Computed values

According to PBEsol on HSE06 geometries, the complex formed by a vacancy on the magnesium sublattice and a gallium-on-magnesium substitution in B1 MgO (charge +1, spin 1, about C2v symmetry, nucleus: Mg with 6 O at 2.01 to 2.23 Å, 2.23 Å from the atom with the most spin, mean of 2 alike) (remark: the isotropic part lacks core polarization) has an isotropic HFCC of magnesium-25 of 1.41 MHz and a ²⁵Mg axial hyperfine parameter b (A∥ = a + 2b) of -0.26 MHz. According to HSE, the complex formed by a magnesium-on-aluminum substitution and a lanthanum-on-aluminum substitution in alpha-Al2O3 (R-3c) (charge 0, spin 1/2, about C1 symmetry, nucleus: Mg with 6 O at 1.89 to 2.27 Å, part of the defect, 2.27 Å from the atom with the most spin) (remark: the isotropic part lacks core polarization) has an isotropic HFCC of magnesium-25 of 3.03 MHz and a ²⁵Mg axial hyperfine parameter b (A∥ = a + 2b) of 0.13 MHz. According to r²SCAN on HSE06 geometries, the complex formed by a magnesium-on-silicon substitution and an aluminum-on-silicon substitution in 4H-SiC (4H polytype, charge -1, spin 1, on the hexagonal site of Si and the quasi-cubic site of Si, about Cs symmetry, nucleus: Mg with 4 C at 2.06 to 2.15 Å, part of the defect, 2.13 Å from the atom with the most spin) (remark: the isotropic part lacks core polarization) has an isotropic HFCC of magnesium-25 of 3.27 MHz and a ²⁵Mg axial hyperfine parameter b (A∥ = a + 2b) of 1.70 MHz. At the HSE level, the complex formed by a titanium-on-aluminum substitution and a magnesium-on-aluminum substitution in wurtzite AlN (charge +1, spin 1/2, about Cs symmetry, nucleus: Mg with 4 N at 1.98 to 2.21 Å, part of the defect, 2.21 Å from the atom with the most spin) (remark: the isotropic part lacks core polarization) shows an isotropic HFCC of magnesium-25 of 8.52 MHz and a ²⁵Mg axial hyperfine parameter b (A∥ = a + 2b) of -2.09 MHz. At the r²SCAN on HSE06 geometries level, the complex formed by a magnesium-on-gallium substitution and an iron-on-gallium substitution in β-Ga2O3 (C2/m) (charge 0, spin 2, on the Ga site with 6 O at a mean 2.00 Å and the Ga site with 6 O at a mean 2.00 Å, about C1 symmetry, nucleus: Mg with 6 O at 1.99 to 2.16 Å, part of the defect, 3.05 Å from the atom with the most spin) (remark: the isotropic part lacks core polarization) shows an isotropic HFCC of magnesium-25 of -0.58 MHz and a ²⁵Mg axial hyperfine parameter b (A∥ = a + 2b) of -0.21 MHz. At the r²SCAN on HSE06 geometries level, the complex formed by fluorine in an interstitial position and a magnesium-on-indium substitution in c-In2O3 (charge -1, spin 1/2, on the In site with 6 O at a mean 2.18 Å, about C1 symmetry, nucleus: Mg with 6 O at 2.01 to 2.20 Å, part of the defect, 2.01 Å from the atom with the most spin) (remark: a lower, rearranged state exists; the isotropic part lacks core polarization) shows an isotropic HFCC of magnesium-25 of 3.27 MHz and a ²⁵Mg axial hyperfine parameter b (A∥ = a + 2b) of -0.31 MHz. According to PBEsol on HSE06 geometries, the complex formed by hydrogen in an interstitial position and a magnesium-on-titanium substitution in rutile (TiO2) (charge 0, spin 1/2, about C1 symmetry, nucleus: Mg with 6 O at 2.02 to 2.09 Å, part of the defect, 2.09 Å from the atom with the most spin) (remark: this charge is never the stable one; the isotropic part lacks core polarization) has an isotropic HFCC of magnesium-25 of 1.66 MHz and a ²⁵Mg axial hyperfine parameter b (A∥ = a + 2b) of -0.19 MHz. According to HSE, Mg on Ga's site next to O on P's site in zinc-blende GaP (F-43m) (charge -1, spin 1/2, about Cs symmetry, nucleus: Mg with 1 O at 2.00 Å and 3 P at 2.53 to 2.54 Å, part of the defect, 3.41 Å from the atom with the most spin) (remark: the isotropic part lacks core polarization) has an isotropic HFCC of magnesium-25 of -2.28 MHz and a ²⁵Mg axial hyperfine parameter b (A∥ = a + 2b) of -0.42 MHz. According to PBEsol on HSE06 geometries, C on Si's site next to Mg on Si's site in β-Si3N4 (P63/m) (charge -1, spin 1/2, about C1 symmetry, nucleus: Mg with 4 N at 1.94 to 2.02 Å, part of the defect, 3.24 Å from the atom with the most spin) (remark: the isotropic part lacks core polarization) has an isotropic HFCC of magnesium-25 of 1.28 MHz and a ²⁵Mg axial hyperfine parameter b (A∥ = a + 2b) of -0.11 MHz. At the r²SCAN on HSE06 geometries level, the complex formed by a tungsten-on-hafnium substitution and a magnesium-on-hafnium substitution in HfZrO4 (Pc) (polar orthorhombic phase, Hf and Zr in alternate (001) planes, charge -1, spin 1/2, about C1 symmetry, nucleus: Mg with 6 O at 2.07 to 2.26 Å, part of the defect, 3.64 Å from the atom with the most spin) (remark: the isotropic part lacks core polarization) shows an isotropic HFCC of magnesium-25 of 0.00 MHz and a ²⁵Mg axial hyperfine parameter b (A∥ = a + 2b) of -0.09 MHz. According to r²SCAN on HSE06 geometries, the complex formed by a magnesium-on-boron substitution and a magnesium-on-boron substitution in hexagonal BN (at the measured lattice, charge -1, spin 1/2, about C1 symmetry, nucleus: Mg with 4 N at 1.92 to 2.27 Å, part of the defect, 1.92 Å from the atom with the most spin) (remark: this charge is never the stable one; the isotropic part lacks core polarization) has an isotropic HFCC of magnesium-25 of 2.42 MHz and a ²⁵Mg axial hyperfine parameter b (A∥ = a + 2b) of -1.57 MHz.